Computed values

tetragonal Zr3MoRh2 (P4/mmm, no. 123), neutral Mo_Zr (8-fold site), 24-atom host supercell, chemical potentials taken from the elemental phases; DFT-r2SCAN; formation energy 2.88 eV
Mg3Y3Au2Al (P-62m), neutral Mg interstitial, 27-atom cell, from the pure elements; DFT-r2SCAN; formation energy 2.30 eV
monoclinic YSc4AlN6 (C2/m, no. 12), neutral Al_Sc (site 2 of 2), 36-atom host supercell, chemical potentials taken from the elemental phases; SevenNet-l3i5+D3(BJ) (machine-learned potential); formation energy 1.92 eV
tetragonal Nb14FePt (P4/mmm, no. 123), neutral V_Nb (site 2 of 5), 32-atom host supercell, chemical potentials taken from the elemental phases; r2SCAN+rVV10 (remark: doubtful: the cells may be in different spin or electronic states, so their differences needn't come from the stated change); formation energy 2.20 eV
triclinic Pd5S2 (P-1, no. 2), neutral V_Pd (4-fold site), supercell of 28 atoms, under sulfur-rich conditions; DFT-r2SCAN; formation energy 0.01 eV
tetragonal Nb6WRh (I4/mmm, no. 139), neutral Rh_Nb (8-fold site), 32-atom host supercell, chemical potentials taken from the elemental phases; BEEF-vdW (remark: doubtful: it includes the strain energy of another functional's geometry); formation energy -0.59 eV
rhombohedral Y8SbTe4Se3 (R-3m, no. 166), neutral C_i, 32-atom host supercell, chemical potentials taken from the elemental phases; DFT-PBEsol; formation energy 2.22 eV
tetragonal Fe13Ir3 (P4/mmm, no. 123), neutral V_Ir (site 2 of 3), supercell of 32 atoms, under iridium-rich conditions; TM (remark: doubtful: it includes the strain energy of another functional's geometry); formation energy 3.12 eV
hexagonal Sc3Pd2NiSn3 (P-62m, no. 189), neutral Sc_i, 27-atom host supercell, chemical potentials taken from the elemental phases; vdW-DF-C09 (remark: doubtful: it includes the strain energy of another functional's geometry); formation energy 2.78 eV
AuCuIn2Sn4 (P3m1), neutral In-on-Cu antisite, 32-atom cell, from the pure elements; DFT-PBEsol (remark: doubtful: the cell, or its vacuum, may be too small for this result); formation energy 0.31 eV
LaYPS (R3m), neutral S vacancy, 52-atom cell, from the pure elements; rev-vdW-DF2 (remark: doubtful: it includes the strain energy of another functional's geometry); formation energy 5.02 eV
Y8CSe3S4 (R-3m), neutral S vacancy (site 2 of 2), 32-atom cell, from the pure elements; MS0 (remark: doubtful: it includes the strain energy of another functional's geometry); formation energy 4.44 eV
rhombohedral GeSi13 (R3, no. 146), neutral H_i, supercell of 28 atoms, under silicon-rich conditions; PET-OMAD-S (machine-learned potential); formation energy 1.24 eV
Y4BiAs2Se (P2/m), neutral Bi interstitial, 32-atom cell, from the pure elements; r2SCAN-L (remark: doubtful: it includes the strain energy of another functional's geometry); formation energy 3.59 eV
tetragonal NiSiP2 (P-4m2, no. 115), neutral V_Ni, 32-atom host supercell, chemical potentials taken from the elemental phases; DFT (LDA) (remark: doubtful: it includes the strain energy of another functional's geometry); formation energy 2.13 eV
tetragonal Mg2FePd9 (P4/mmm, no. 123), neutral Fe_Pd (site 1 of 4), 48-atom host supercell, chemical potentials taken from the elemental phases; DFT-PBEsol; formation energy 0.03 eV